Computed values

At₃Ga (C2/m)
functional: r2SCAN+D3(BJ)
mean distance from Ga to its 6 nearest neighbours: 2.892 Å

ordered Sc₀.₂₅In₀.₂₅Ga₀.₅N (Cm)
functional: hybrid DFT (HSE06)
mean distance from Ga to its 6 nearest neighbours: 2.174 Å

Pd4InGaAl4 (C2/m)
functional: DFT (r2SCAN)
mean distance from Ga to its 6 nearest neighbours: 2.581 Å
mean distance from In to its 6 nearest neighbours: 2.687 Å

ordered In₀.₂₅Ga₁.₂₅Al₀.₅O₃ (P1)
functional: hybrid DFT (HSE06)
mean distance from Ga to its 6 nearest neighbours: 2.022 Å

Al₅Ga (C2)
functional: DFT (r2SCAN)
mean distance from Ga to its 6 nearest neighbours: 2.607 Å
mean distance from Al to its 6 nearest neighbours: 2.673 Å